Computed values

crystal	space group	functional	lowest optical phonon at the zone centre (negative if imaginary) [cm⁻¹]	mean electronic relative permittivity	long-wavelength refractive index (mean over directions)	birefringence (extraordinary less ordinary index)
ZnAl2SiN4	I-42m	PBEsol	213.1	4.972	2.230	-0.026